Calculated properties

Within PET-OMat-S (machine-learned potential), BaMnFeAs2 (space group #119) (remark: doubtful: it relaxed to a cell whose proportions differ from the given one's by over 8%) is found to have a lowest Γ-point phonon frequency excluding acoustic modes (imaginary reported as negative) of 89.61 cm-1.
TiMn2Pt3 (space group #65) was studied in DFT (PBEsol) (remark: not the ground state), where its lowest Γ-point phonon frequency excluding acoustic modes (imaginary reported as negative) equals 74.93 cm-1.